Calculated properties

non-crystalline ZnSnO$_{3}$, reaction Sn-O + HF → Sn-F + H-O of one molecule with one Sn-O bond, for cleavage of one 2.05 Å bond selected for a low transition-state energy, where the attacked Sn has 6 O neighbors and the departing O has 3 Sn neighbors, with angles of 109° and 144° to the bond at that O by r2SCAN+rVV10 (remark: barely checked against measurements; a learned potential made the glass; probably about 0.2 eV too low, to judge by coupled cluster on molecules; the search is unsure in glasses with a metal; the attacked bond doesn't fully break) => E$_{a}$ (from the molecule's lowest state next to the bond) 0.25 eV
α-cristobalite SiO2(101) with 4.9 single silanols per nm², reaction O-SiCl3* + H2 → O-SiHCl2* + HCl (co-reactant's ligand exchange; following O-H* + SiCl4 → O-SiCl3* + HCl; the grafted Si is bonded to one O of the surface), 1.63 nm² cell by HSE06-D3(BJ)//r2SCAN+rVV10 with a CCSD(T) cluster correction (remark: r2SCAN+rVV10 missed its lab check on barriers) => transition-state energy above the adsorbed reactants 2.47 eV, ΔE‡ relative to separated reactants 2.40 eV, transition-state energy relative to the adsorbed products 1.77 eV, overall activation energy (maximum energy increase from any state to any later state, including desorption) 2.47 eV
Si(100)-(2×1), with one H on each dimer atom, reaction Si-H* + Cu(dmap)2 → Si-Cu(dmap)* + Hdmap (ligand exchange on a hydrogen-ended surface; dmap = 1-dimethylamino-2-propoxo), 1.18 nm² cell by HSE06-D3(BJ)//r2SCAN+rVV10 with a ωB97M-V cluster correction (remark: not checked against measurements; a lower path may exist; crowded by its periodic images; the saddle may be that of another motion) => transition-state energy relative to the adsorbed state 0.62 eV, apparent activation energy (TS relative to the separated reactants) -0.17 eV, barrier for the back reaction of the adsorbed products 0.60 eV
otherwise passivated Si(110):H surface, reaction Ge2H5* + H* → GeH2* + GeH4(g) (elimination from an adsorbed fragment; the group's GeH3 leaves with the other site's H, and its Ge atom bonds to that site) at two bonded surface atoms (Ge-Ge2H5 and Ge-H), A$_{cell}$ = 1.25 nm² by HSE06-D3(BJ)//r2SCAN+rVV10 with a CCSD(T) cluster correction (remark: not checked against measurements; the saddle may be that of another motion) => energy barrier, largest rise from a minimum to a saddle point 2.52 eV, reverse-direction barrier height, max rise from a minimum to a saddle 0.89 eV
otherwise H-covered diamond(110), reaction C2H4(g) → C2H4* (addition to dangling bonds; one C atom bonds to each site) at two top atoms that face each other across a trough (bare C and bare C), 1.07 nm² cell by rev-vdW-DF2//r2SCAN+rVV10 (remark: r2SCAN+rVV10 missed its lab check on barriers) => transition-state energy relative to the adsorbed state 0.32 eV, apparent activation energy (TS relative to the separated reactants) 0.18 eV, backward reaction barrier 3.80 eV, overall barrier height, largest energy difference between any state and a later, higher one 0.32 eV
otherwise clean InN(10$\bar{1}$0) surface, reaction H2O(g) + CH3* → OH* + CH4(g) (exchange with a surface group; the molecule's H atom bonds to the surface group's C atom, and the rest of the molecule stays on the surface) at a surface In atom, adjacent N-H group, surface supercell of 1.61 nm² by HSE06-D3(BJ)//r2SCAN+rVV10 (remark: not checked against measurements) => transition-state energy relative to the adsorbed state 0.94 eV, apparent activation energy (TS relative to the separated reactants) 0.09 eV, barrier for the back reaction of the adsorbed products 0.90 eV
GaAs(110) with Ga-OH and As-H surface groups, one on each top Ga and As atom, reaction O-H* + AlMe3 → O-AlMe2* + CH4 (first ligand exchange), in-plane supercell area 1.35 nm² by ωB97M-V//r2SCAN+rVV10 (remark: r2SCAN+rVV10 missed its lab check on barriers) => transition-state energy relative to the adsorbed state 0.91 eV, apparent activation energy (TS relative to the separated reactants) -0.65 eV, barrier for the back reaction of the adsorbed products 2.22 eV
clean GaP(110) slab, etch step (*F)(*PF)GaF2 → the surface without it + GaF3(g) (GaF3 leaving; once the site has reacted with 3 F2), 1.25 nm² slab cell by HSE06-D3(BJ)//r2SCAN+rVV10 (remark: not checked against measurements; it's only for a move to another site; the saddle may be that of another motion) => energy barrier 0.57 eV, E$_{TS}$ − E$_{products}$(ads) 0.61 eV, overall energy barrier, desorption included (largest energy rise from any state to any later state) 1.91 eV
Ge(110) surface with all other surface sites capped by H, reaction Si3H8(g) → Si3H7* + H* (dissociative adsorption) at two bonded surface atoms (bare Ge and bare Ge), in-plane supercell area 1.36 nm² by rev-vdW-DF2//r2SCAN+rVV10 (remark: r2SCAN+rVV10 missed its lab check on barriers; a lower path may exist) => transition-state energy relative to the adsorbed state 0.94 eV, apparent activation energy (TS relative to the separated reactants) 0.47 eV, backward reaction barrier 1.88 eV, overall barrier height, largest energy difference between any state and a later, higher one 0.94 eV
uncovered rutile TiO$_{2}$(110), reaction InMe3 → InMe2* + Me* (dissociative adsorption), in-plane supercell area 1.15 nm² by HSE06-D3(BJ)//r2SCAN+rVV10 (remark: r2SCAN+rVV10 missed its lab check on barriers; sensitive to the slab's thickness) => transition-state energy relative to the adsorbed state 0.13 eV, apparent activation energy (TS relative to the separated reactants) -1.03 eV, backward reaction barrier 0.43 eV, overall barrier height, largest energy difference between any state and a later, higher one 0.13 eV
β-Si$_{3}$N$_{4}$(10$\bar{1}$0) (NH$_{2}$: 4.5 nm⁻², NH: 4.5 nm⁻²), etch step (*N)2SiF2 + HF(g) → (*N)SiF3 + *NH (HF breaking the Si-N back bond; once the site has reacted with 1 HF), A$_{cell}$ = 1.32 nm² by RPBE//r2SCAN+rVV10 (remark: r2SCAN+rVV10 missed its lab check on barriers) => intrinsic activation barrier (referenced to the adsorbed reactants) 1.83 eV, E(TS) − E(separated reactants) 1.27 eV, ΔE‡_rev 1.91 eV
clean TiN(100) slab, etch step *NH2 + *NH → *N + NH3(g) (NH3 forming from NH2 and a neighbouring NH; once the site has reacted with 3 HBr), 1.16 nm² slab cell by RPBE//r2SCAN+rVV10 (remark: not checked against measurements; a higher saddle may lie on the way; its electronic state is in doubt; the initial surface may have a lower form; the reference surface relaxed to a lower form; the saddle covers only a later part of the step) => energy barrier 0.65 eV, overall energy barrier, desorption included (largest energy rise from any state to any later state) 0.65 eV
α-Al$_{2}$O$_{3}$(0001) hydroxylated to 15.3 bridging OH/nm², reaction O-H* + SiMe(NMe2)3 → O-SiMe(NMe2)2* + HNMe2 (first ligand exchange), A$_{cell}$ = 1.37 nm² by rev-vdW-DF2//r2SCAN+rVV10 (remark: r2SCAN+rVV10 missed its lab check on barriers) => transition-state energy above the adsorbed reactants 2.03 eV, ΔE‡ relative to separated reactants 1.30 eV, transition-state energy relative to the adsorbed products 2.42 eV, overall activation energy (maximum energy increase from any state to any later state, including desorption) 2.03 eV
clean InN (11$\bar{2}$0), reaction Be (adatom) + In (top layer) → Be (top layer) + In (adatom) (an adatom's exchange into the top layer), in-plane supercell area 1.40 nm² by RPBE//r2SCAN+rVV10 (remark: not checked against measurements) => reaction barrier, largest energy increase from a minimum to a saddle 0.44 eV
bare wurtzite ZnO(10-10), etch step (*Br)2(*O)2(*OH)Zn → the surface without it + ZnBr2(g) (ZnBr2 leaving; once the site has reacted with 2 HBr), 1.34 nm² cell by ωB97M-V//r2SCAN+rVV10 (remark: not checked against measurements; it's only for a move to another site; the saddle may be that of another motion) => energy barrier 1.62 eV, E$_{TS}$ − E$_{products}$(ads) 1.46 eV, overall energy barrier, desorption included (largest energy rise from any state to any later state) 3.13 eV
bare θ-TaN(0001), ending in Ta, etch step CF4(g) → CF3 (on 3 Ta) + F (on 3 Ta) (CF4 breaking its C-F bond), 0.89 nm² cell by RPBE//r2SCAN+rVV10 (remark: not checked against measurements; a structure isn't fully relaxed; its electronic state is in doubt; the surface is metastable, as it has a lower form) => ΔE‡ relative to the adsorbed state 1.35 eV, energy of the transition state relative to the isolated reactants 1.47 eV, backward reaction barrier 3.22 eV, maximum energy climb along the reaction path, from any state to a later one 1.47 eV
otherwise clean AlSb(110) surface, reaction H2(g) + CH3* → H* + CH4(g) (exchange with a surface group; the molecule's H atom bonds to the surface group's C atom, and the rest of the molecule stays on the surface) at a surface Al atom, adjacent Sb-H group, surface supercell of 1.61 nm² by ωB97M-V//r2SCAN+rVV10 (remark: not checked against measurements) => transition-state energy relative to the adsorbed state 1.58 eV, apparent activation energy (TS relative to the separated reactants) 1.44 eV, barrier for the back reaction of the adsorbed products 1.58 eV, overall activation energy, largest rise from any state to a later one, with desorption included 1.58 eV
a-SiOCN (11 at.% H, Si$_{40}$O$_{40}$N$_{18}$C$_{10}$H$_{14}$ supercell), reaction Si-O + HCl → Si-Cl + H-O of one molecule with one Si-O bond, at the bond with the lowest TS energy found by PBE0-D3(BJ) on r2SCAN+rVV10 geometries (remark: barely checked against measurements; the glass is a bond-switching model; probably about 0.2 eV too low, to judge by coupled cluster on molecules) => E$_{a}$ (from the molecule's lowest state next to the bond) 0.97 eV
hydroxylated bixbyite In2O3(111), with 3.4 bridging OH per nm², reaction O-H* + Ga(NMe2)3 → O-Ga(NMe2)2* + HNMe2 (first ligand exchange), 1.78 nm² cell by r2SCAN+rVV10 (remark: this method missed its lab check on barriers; no saddle was found; the barrier from the intact adsorbed state is unknown; the path is probably at a poor site) => reaction barrier referenced to the starting point of the path 0.00 eV
amorphous Hf2Si2O5N2, reaction Si-N + H2 → Si-H + H-N of one molecule with one Si-N bond, at the bond with the lowest transition state found by r2SCAN+rVV10 (remark: barely checked against measurements; a learned potential made the glass; probably about 0.2 eV too low, to judge by coupled cluster on molecules; the search is unsure in glasses with a metal; the attacked bond doesn't fully break; a higher saddle may lie on the way) => E$_{a}$ (from the molecule's lowest state next to the bond) 1.27 eV
otherwise clean GaN(11$\bar{2}$0) surface, reaction H2O(g) + C2H5* → OH* + C2H6(g) (exchange with a surface group; the molecule's H atom bonds to the surface group's C atom, and the rest of the molecule stays on the surface) at a surface Ga atom, adjacent N-H group, surface supercell of 1.14 nm² by RPBE//r2SCAN+rVV10 (remark: not checked against measurements) => transition-state energy relative to the adsorbed state 1.40 eV, apparent activation energy (TS relative to the separated reactants) 0.45 eV, barrier for the back reaction of the adsorbed products 0.65 eV
bare W(110), reaction SiH2* → SiH* + H* (further dissociation; following SiH4 → SiH3* + H* and then SiH3* → SiH2* + H*; the grafted Si is bonded to four W of the surface), 1.13 nm² cell by r2SCAN+rVV10 (remark: not checked against measurements) => activation energy E$_{a}$ 0.02 eV, backward reaction barrier 0.47 eV
LaF$_{3}$(0001), ligand transfer F* + AlCl(CH3)2 → CH3* + AlFCl(CH3), which hands CH3 to a top La atom (originally bonded to 9 F; already with 1 CH3 in place of as many F), 1.33 nm² slab cell by rev-vdW-DF2//r2SCAN+rVV10 (remark: r2SCAN+rVV10 missed its lab check on barriers; a higher saddle may lie on the way; a lower path may exist) => ΔE‡ relative to the adsorbed state 2.06 eV, energy of the transition state relative to the isolated reactants 0.49 eV, E$_{TS}$ − E$_{products}$(ads) 0.52 eV